interstitial F in non-crystalline In-Zn oxide of metal ratio In:Zn = 1:1, charge -1, as a fluoride ion, with F bonded to Zn at 2.18 Å, In at 2.22 Å, In at 2.36 Å, In at 2.46 Å / r²SCAN (remark: a learned potential made the glass) / highest harmonic wavenumber of the defect's atoms, with the host held: 366 cm-1 / Bader charge of that F: -0.82 e
amorphous SiO2 with 4.1 OH per nm², reaction MoF6 → MoF5* + F* at a full inhibitor layer of ethanol (bound by EtOH + OH* → C2H5O* + H2O; 3.4 per nm²), less one molecule per cell,, 1.45 nm² cell / optB88-vdW//r2SCAN+rVV10 (remark: not checked against measurements; one patch of a glass that a learned potential made; the slab has a lower form) / transition-state energy (relative to the separated reactants): 0.51 eV / activation barrier (from the adsorbed state): 0.95 eV
aqueous oxidation of the Si-C bond of Si(OSiH3)3-CH3 (a cluster model of a low-k organosilicate) by H2O2 with F⁻, 1 mol dm⁻³ preassociated etchant, 3 further water molecules treated explicitly, oxidation in more than one elementary step / ωB97M-V/C-PCM//B3LYP-D4 (remark: this method missed its lab check) / Gibbs energy barrier at 25 °C (largest rise from the reactants or any minimum reached first): 161.0 kJ/mol / log10 of the Eyring rate per bond in s⁻¹ (25 °C, 1 mol/L of preassociated etchant): -15.4
Sr–Au pair (neutral atoms, isolated), CM-frame energies, classical scattering off the repulsive wall of the lowest electronic state found / scalar-relativistic ωB97M-V (remark: not checked against measurements) / momentum-transfer cross section (at 100 eV): 5.20 Å² / momentum-transfer cross section (at 300 eV): 3.39 Å² / momentum-transfer cross section (at 1000 eV): 1.96 Å² / momentum-transfer cross section (at 3000 eV): 1.08 Å²
bare Cu(111), ordered monolayer of the thiol C12H10S (R-SH → RS* + ½ H2, R = biphenyl-4-yl), 5.21 molecules per nm², 2 per cell / r2SCAN+rVV10 on rev-vdW-DF2 geometries (remark: not checked against measurements) / work function of the uncoated surface: 4.97 eV
β-Si3N4 in P63/m, N on Si's site, net spin 1 μB at charge +2 and 0 μB at charge +1 / HISS (remark: a lower electronic state was found; one vibration describes it poorly; from an extrapolated curve; such barriers missed their lab check, and real ones can be far lower) / Marcus capture barrier (hole capture at charge +1): 0.17 eV
h-BN-like bulk Al0.75Sc0.25N (layers kept flat) with 4.17% cation-site Zn and 4.17% anion-site O substitution, stress-free, Al34Sc12Zn2N46O2 SQS supercell, one configuration / r2SCAN+rVV10 (remark: not checked against measurements) / energy relative to the wurtzite phase: 130.2 meV per formula unit
2H-tungsten(IV) selenide, P(W) center, atoms exchanged with reservoirs of the pure elements / r2SCAN+rVV10 with HSE06 band edges (remark: not checked against measurements) / formation energy with Fermi level in mid gap: 4.08 eV / most stable charge with Fermi level in mid gap: -1 e